SiCl(a) → Cl(a) + Si(a) dissociation step on the Mo(111) facet by optB88-vdW//rev-vdW-DF2 (remark: the same calculation in rev-vdW-DF2 missed its lab check; no saddle was found on the path) → E$_{max}$(proposed path) − E(adsorbed reactant) 0.00 eV